Task: estimate the r2SCAN meta-GGA result for HfTaCo (Fmmm).
Answer: calculated energy gap 0.00 eV

Task: estimate the r2SCAN+U result for BiCrF$_8$ (C2/c).
Answer: formation energy from the elements -2.35 eV/atom

Task: estimate the HSE06 hybrid DFT result for ZnBe2N2 (Amm2).
Answer: calculated energy gap 3.48 eV

Task: estimate the r2SCAN meta-GGA result for (ClO$_2$F)$_2$(Cl$_2$)(ClF$_3$)$_2$ (P$\bar{1}$).
Answer: theoretical density 2.13 g cm⁻³, energy relative to competing phases 11 meV per atom and cohesive energy E$_c$ 1.87 eV/atom

Task: estimate the r2SCAN meta-GGA result for YAuSi (P$\bar{6}$m2).
Answer: energy relative to competing phases 8 meV per atom and density of states at the Fermi energy 0.49 per eV per atom

Task: estimate the r2SCAN meta-GGA result for LuCo$_4$B$_4$ (P4$_2$/nmc) (without spin polarization).
Answer: V/N 9.3 Å³/atom

Q: What does r2SCAN meta-GGA give for KCo$_4$Se$_4$ (Cmmm)?
A: The theoretical density is 4.76 g cm⁻³, the cohesive energy E$_c$ is 3.77 eV/atom and the density of states at the Fermi energy is 0.395 per eV per atom.

Q: What does r2SCAN meta-GGA give for Mn(NH$_3$)S (P2$_1$/m)?
A: The net spin moment is 0.00 μB per atom.

Q: What does HSE06 hybrid DFT give for Rb2PaWO6 (Fm-3m)?
A: The calculated smallest direct gap is 1.35 eV and the theoretical density is 7.71 g cm⁻³.

Task: estimate the PBE+D3 result for N$_2$S$_6$O$_3$ (P1).
Answer: V/N 19.9 Å³/atom

Task: estimate the HSE06 hybrid DFT result for CsAuO2 (Cmcm).
Answer: calculated energy gap 3.32 eV

Task: estimate the DFT (PBEsol) result for CeMgF$_6$ (Fm$\bar{3}$m).
Answer: net spin moment 0.00 μB per atom

Task: estimate the r2SCAN+U result for Ba$_3$Ni$_2$O$_4$(PO$_4$)$_2$ (P$\bar{3}$m1) (remark: the magnetic order is undecided).
Answer: maximum atomic magnetic moment μ$_{max}$ 0.54 Bohr magnetons, spontaneous magnetization 0.02 T and absolute value of the spin polarization at E$_F$ 58 %

Q: What does r2SCAN+rVV10 give for lutetium(III) selenide (Pbcn)?
A: The V/N is 25.8 Å³/atom.

Q: What does r2SCAN meta-GGA give for YCo$_4$ (I4/mmm)?
A: The V/N is 14.8 Å³/atom.

Q: What does r2SCAN meta-GGA give for LiYZr$_2$O$_6$ (Pmn2$_1$)?
A: The formation energy from the elements is -3.48 eV/atom.

Task: estimate the r2SCAN+rVV10 result for BiGaO$_3$ (R3c).
Answer: theoretical density 9.09 g cm⁻³, energy relative to competing phases 30 meV per atom and cohesive energy E$_c$ 4.55 eV/atom

Task: estimate the diffusion Monte Carlo on cohesion (with LDA's fixed nodes, against r2SCAN) result for Rb2SF6 (C2/m).
Answer: ΔE$_{coh}$ (DMC − DFT) -0.13 eV/atom

Task: estimate the r2SCAN+U result for Co(SO$_4$)F (C2/c).
Answer: degree of spin polarisation of a current flowing in the best direction 0.0 %, maximum altermagnetic spin splitting 0.00 eV, average altermagnetic (AM) splitting of opposite-spin bands 0.000 eV and E(lowest non-altermagnetic order) − E(lowest altermagnetic order) -9.7 meV per magnetic atom

Q: What does r2SCAN meta-GGA give for CsAgZnF$_5$ (C2/c)?
A: The formation energy from the elements is -2.25 eV/atom.

Task: estimate the DFT (PBE) result for Mg$_2$Pt$_2$Sn (P3m1).
Answer: theoretical density 9.60 g cm⁻³, cohesive energy E$_c$ 4.17 eV/atom and density of states at the Fermi energy 0.43 per eV per atom

Q: What does r2SCAN meta-GGA give for Na$_3$Tl$_2$Pb$_2$F$_9$ (C2/m)?
A: The theoretical density is 6.47 g cm⁻³, the energy relative to competing phases is 65 meV per atom and the cohesive energy E$_c$ is 3.78 eV/atom.

Task: estimate the r2SCAN+D4 result for (SO2)(SOF2) (P-1).
Answer: theoretical density 2.08 g cm⁻³

Task: estimate the vdW-DF3-opt2 result for Mg$_4$O$_3$(OH)$_2$ (P$\bar{3}$m1).
Answer: work function difference ΔΦ between the two faces of a free-standing layer 0.00 eV

Q: What does r2SCAN meta-GGA give for SrHf(BO$_3$)$_2$ (R$\bar{3}$)?
A: The formation energy from the elements is -3.20 eV/atom.

Q: What does r2SCAN meta-GGA give for KPt$_3$Si (Cmcm)?
A: The formation energy from the elements is -0.31 eV/atom.

Q: What does r2SCAN linear response, Monte Carlo give for NiFeF$_6$ (Fm$\bar{3}$m)?
A: The Curie point from linear-response theory is 267 K.

Q: What does r2SCAN meta-GGA give for TlOsCl6 (F-43m)?
A: The maximum atomic magnetic moment μ$_{max}$ is 1.61 Bohr magnetons, the spontaneous magnetization is 0.00 T and the ferromagnetic stabilization energy relative to the lowest competing magnetic order is -23 meV per magnetic atom.

Q: What does DD-RSH-CAM with spin-orbit coupling give for ordered Mg$_{0.5}$Zn$_{0.5}$BeSe$_2$ (I$\bar{4}$)?
A: The calculated energy gap is 4.02 eV.

Q: What does a test of r2SCAN+U's magnetic order (no splitting calculated) give for NiFeO(AsO4) (C2/m)?
A: The mean altermagnetic spin-splitting energy calculated with the HSE06 hybrid functional is 0.000 eV.

Q: What does r2SCAN+rVV10 give for SrBi$_2$Te$_4$ (R$\bar{3}$m)?
A: The theoretical density is 6.74 g cm⁻³, the energy relative to competing phases is 38 meV per atom and the cohesive energy E$_c$ is 3.17 eV/atom.

Q: What does r2SCAN meta-GGA give for Co$_6$PdPt (Pmma)?
A: The maximum atomic magnetic moment μ$_{max}$ is 2.05 Bohr magnetons, the spontaneous magnetization is 1.46 T, the absolute value of the spin polarization at E$_F$ is 41 % and the ferromagnetic stabilization energy relative to the lowest competing magnetic order is 96 meV per magnetic atom.